Simulation summary

| Formula | Symmetry | Case | Theory | Remark | Result |
|---|---|---|---|---|---|
| In2CuAu3Sn3 | P3m1, #156 | - | r²SCAN+rVV10 | - | V/N 23 Å³/atom |
| chromium heminitride (Cr2N) | P4_2/mnm, #136 | - | DFT-HSE06 | - | near-Fermi-level density of states (DOS, window half-width ≈ 0.2 eV) 0.673 states/eV per atom |
| Ni3Al5 | C2/m, #12 | - | PET-OMat-S (machine-learned potential) | without LO-TO splitting | highest Γ-point phonon frequency 376 cm^-1 |
| YRu2Cd3 | P6/mmm, #191 | - | HISS | - | near-Fermi-level density of states (DOS, window half-width ≈ 0.2 eV) 0.715 states/eV per atom |
| Rb3CrSe4 | I-43m, #217 | - | N12 | - | near-Fermi-level density of states (DOS, window half-width ≈ 0.2 eV) 0.549 states/eV per atom; spin polarization near the Fermi level 99.99 %; largest local spin magnetic moment μ_spin 1.046 μ_B |
| Pb4MgSeTe4 | I4/mmm, #139 | with the lattice vectors of Pb4CdSeTe4 | B3LYP | - | computed smallest valence-to-conduction band gap at the same k-point 1.917 eV; median energy of optical excitations 3.224 eV |
| HfNb2NiSi4 | Pm | - | LAK | doubtful: it includes the strain energy of another functional's geometry | ΔEf -0.4 eV atom⁻¹ |
| SrLaCu2Ge12 | I4/mmm | - | DFT-r2SCAN | - | V/N 21 Å³/atom |
| Pd5SnTe2 | I4/mmm, #139 | - | r²SCAN+D3(BJ) | - | V/N 20 Å³/atom |
| Hf4ZrN4 | I4/m, #87 | -1.5% (001) biaxial strain | optB88-vdW | doubtful: the average over energy may be far from the value at the Fermi level itself, and can even change the other way | near-Fermi-level density of states (DOS, window half-width ≈ 0.2 eV) 0.433 states/eV per atom |
| Ga2AlPTe3 | Cm | - | DFT-HSE06 | - | computed VBM–CBM gap 0.4 eV |
| TaCo5Al4 | P4/mmm, #123 | - | PET-OMat-S (machine-learned potential) | without LO-TO splitting | highest Γ-point phonon frequency 394 cm^-1 |
| BaHfTa2O8 | P-3m1, #164 | - | DFT-r2SCAN | - | hole effective mass (harmonic mean over directions) 2.840 m0; GH 25.37 GPa; aggregate Young's modulus Y (VRH) 67.43 GPa; stiffness matrix element C11 123.5 GPa; stiffness matrix element C12 75.04 GPa |
| SrAu4Sn | F-43m, #216 | - | DFT-r2SCAN | - | ΔEf -0.4 eV atom⁻¹ |
| Al3Se2 | R-3m, #166 | - | BEEF-vdW | - | near-Fermi-level density of states (DOS, window half-width ≈ 0.2 eV) 0.291 states/eV per atom |
| CuInSnSe4 | Imma, #74 | - | DFT-PBEsol | - | ΔEf -0.4 eV atom⁻¹ |
| CaLaAuSSe2 | Cmcm, #63 | pressure: 8 GPa | DFT-r2SCAN | doubtful | electron band mass 0.53 m0 |
| Ta4Co5 | I4/mmm, #139 | - | EAM (force field) | - | stiffness matrix element C44 120.9 GPa; polycrystalline Poisson's ratio ν (Hill average) 0.351; polycrystalline longitudinal elastic wave velocity vl 4.625 km/s; vt (polycrystal) 2.216 km/s; elastic-constant Debye temperature TD 312.0 K |
| melilite-type Sr2MnGe2OS6 | - | AFM, alternating (100) planes | DFT-HSE06 | doubtful: it includes the strain energy of another functional's geometry | energy difference ΔE with respect to the ferromagnetically initialised state -5.79 meV per Mn atom |
| HfMo2VN4 | Cm, #8 | - | PBEsol+DMFT | doubtful: the cells may differ in a second way, such as a distortion that only some of them made, so their differences needn't come from the stated change | long-time d-shell moment in the paramagnet (maximum over sites) 0.323 μ_B; largest instantaneous d-shell magnetic moment 1.772 μ_B |
| SrCoPdO6 | P312, #149 | with the lattice vectors of SrRhPdO6 | DFT-r2SCAN | - | average nearest-neighbor distance 1.949 Å; mean Co-site bond distance (CN = 6) 1.854 Å |
| Ba3CdO4 | Cmmm, #65 | - | DFT-PBEsol | - | electron band mass 0.32 m0 |
| ReCo2Si | Fm-3m, #225 | - | PBEsol+SOC | - | near-Fermi-level density of states (DOS, window half-width ≈ 0.2 eV) 1.674 states/eV per atom; largest local spin magnetic moment μ_spin 0.978 μ_B; largest orbital moment magnitude on any atom 0.089 μ_B |
| Ni6Au2SnPb11 | Pm, #6 | - | DFT (LDA) | - | near-Fermi-level density of states (DOS, window half-width ≈ 0.4 eV) 0.511 states/eV per atom |